crystal  case  functional  remark  E_seg relative to a substitutional site in bulk CoSi (negative if bound) [eV]
C substituting for Si at the coincidence interface of B20 CoSi(001) with bcc Ta(110)  substituting on the most open Si site, one solute atom per 1.15 nm², matched at 6:15 surface cells, rotated by 1°, Ta strained by 2.7% and -3.2%  DFT (r2SCAN)  not checked against measurements; an idealized interface, with no sites tried inside the Ta; r2SCAN probably overstates its magnetism; a lower structure may exist; a lower, rearranged form isn't counted; may not be fully relaxed; the host has moments that may be an artifact; the interface was relaxed in a higher electronic state; the solute relaxes over 1 Å off that site  -1.71
interfacial S replacing Co in the CSL-matched interface of Ru(0001) with B20 CoSi(001)  substituted for Co at a distance of 0.4 Å from the interface, solute areal density 1/(0.96 nm²), lattice-matched with 5:15 surface cells at a relative rotation of 11.6°, Ru lattice strained 2.5% and -1.4%  DFT (r2SCAN)  not checked against measurements; an idealized interface, with no sites tried inside the Ru; r2SCAN probably overstates its magnetism; the host has moments that may be an artifact; the interface was relaxed in a higher electronic state; the solute relaxes over 1 Å off that site  -3.53